formula; symmetry; method; result
rubidium neptunium oxide Rb2NpO3; #36; DFT-r2SCAN; "Np spin moment magnitude (with SOC) 2.18 Bohr magnetons; net spin magnetic moment including spin–orbit interaction 2.88 μB per formula unit"
magnesium tungsten oxide Mg4W2O9; #15; r²SCAN+U; "W spin moment magnitude (with SOC) 0.37 Bohr magnetons; net spin magnetic moment including spin–orbit interaction 1.92 μB per formula unit"
NiOTe; #129; DFT-r2SCAN; Ni spin moment magnitude (with SOC) 1.37 Bohr magnetons
copper cadmium plutonium oxide CuCdPu2O8; #65; DFT-r2SCAN; "Cu spin moment magnitude (with SOC) 0.68 Bohr magnetons; Pu spin moment magnitude (with SOC) 1.74 Bohr magnetons; O spin moment magnitude (with SOC) 0.12 Bohr magnetons; net spin magnetic moment including spin–orbit interaction 2.77 μB per formula unit"
gold ruthenium chloride Au2RuCl6; #15; r²SCAN+rVV10; "Ru spin moment magnitude (with SOC) 1.07 Bohr magnetons; net spin magnetic moment including spin–orbit interaction 1.82 μB per formula unit"
neptunium beryllium phosphide NpBeP; #194; DFT-r2SCAN; Np spin moment magnitude (with SOC) 3.41 Bohr magnetons
CmBr2F; #160; r²SCAN+rVV10; "Cm spin moment magnitude (with SOC) 6.28 Bohr magnetons; net spin magnetic moment including spin–orbit interaction 6.84 μB per formula unit"
lanthanum cobalt antimonide LaCoSb2; #139; DFT-r2SCAN; Co spin moment magnitude (with SOC) 1.45 Bohr magnetons
indium chromium telluride InCrTe2; #166; r²SCAN+rVV10; Cr spin moment magnitude (with SOC) 3.60 Bohr magnetons
radium europium niobium oxide Ra3EuNb2O9; #164; DFT-r2SCAN; "Eu spin moment magnitude (with SOC) 6.39 Bohr magnetons; net spin magnetic moment including spin–orbit interaction 6.97 μB per formula unit"
Tl3PdRh2Y2Gd; #38; DFT-r2SCAN; "Gd spin moment magnitude (with SOC) 7.06 Bohr magnetons; net spin magnetic moment including spin–orbit interaction 7.24 μB per formula unit"
Ce2PI2; P-3m1; r²SCAN+rVV10; "Ce spin moment magnitude (with SOC) 1.01 Bohr magnetons; net spin magnetic moment including spin–orbit interaction 2.20 μB per formula unit"
Eu2CaSbO6; #14; DFT-r2SCAN; Eu spin moment magnitude (with SOC) 6.31 Bohr magnetons
rubidium strontium neptunium oxide Rb2SrNpO4; #10; DFT-r2SCAN; "Np spin moment magnitude (with SOC) 2.43 Bohr magnetons; net spin magnetic moment including spin–orbit interaction 2.87 μB per formula unit"
ordered TiI1.5Br1.5; #6; r²SCAN+U+rVV10; Ti spin moment magnitude (with SOC) 0.83 Bohr magnetons
Al2Pt2NiCoTi2; #115; DFT-r2SCAN; Co spin moment magnitude (with SOC) 1.69 Bohr magnetons
Pu2Br3F; C2/m; r²SCAN+rVV10; "Pu spin moment magnitude (with SOC) 4.70 Bohr magnetons; net spin magnetic moment including spin–orbit interaction 11.73 μB per formula unit"
intermetallic Fe4Ni15Sn; #123; DFT-r2SCAN; "Fe spin moment magnitude (with SOC) 3.21 Bohr magnetons; net spin magnetic moment including spin–orbit interaction 22.11 μB per formula unit"
NaBi2IrO6; P21/c; DFT-r2SCAN; Ir spin moment magnitude (with SOC) 0.63 Bohr magnetons
rubidium potassium osmium fluoride RbKOsF6; #149; DFT-r2SCAN; "Os spin moment magnitude (with SOC) 0.96 Bohr magnetons; net spin magnetic moment including spin–orbit interaction 1.88 μB per formula unit"
intermetallic Ti2Au2In; #127; DFT-r2SCAN; Ti spin moment magnitude (with SOC) 0.63 Bohr magnetons
lithium protactinium chloride LiPaCl5; #15; r²SCAN+rVV10; Pa spin moment magnitude (with SOC) 0.85 Bohr magnetons
calcium bismuth scandium oxide CaBi2ScO6; #146; DFT-r2SCAN; "O spin moment magnitude (with SOC) 0.13 Bohr magnetons; net spin magnetic moment including spin–orbit interaction 1.00 μB per formula unit"
hafnium iron germanide HfFeGe; #62; DFT-r2SCAN; "Fe spin moment magnitude (with SOC) 2.43 Bohr magnetons; net spin magnetic moment including spin–orbit interaction 2.05 μB per formula unit"